Within hybrid DFT (HSE06), BeMoO4 (space group F-43m, no. 216) is found to have an average volume per atom of 19.5 Å^3/atom. BaAg8 (space group I4/m, no. 87) was studied in DFT (r2SCAN), where its average volume per atom equals 23.3 Å^3/atom. ScHTe (space group P-6m2) was studied in DFT (r2SCAN), where its average volume per atom equals 16.7 Å^3/atom. Within hybrid DFT (HSE06), AgIrS2 (space group R-3m, no. 166) is found to have an average volume per atom of 19.6 Å^3/atom. TiTe3 (space group P21/m) was studied in r²SCAN+rVV10, where its average volume per atom equals 27.2 Å^3/atom. Within hybrid DFT (HSE06), CuAlGeSiAs4 (space group I-4, no. 82) is found to have an average volume per atom of 21.7 Å^3/atom. Cs2ICl5 (space group P2_1/m, no. 11) was studied in DFT (r2SCAN), where its average volume per atom equals 36.4 Å^3/atom. Cu2In2SnS5 (space group P1, no. 1) was studied in r²SCAN+rVV10, where its average volume per atom equals 22.0 Å^3/atom.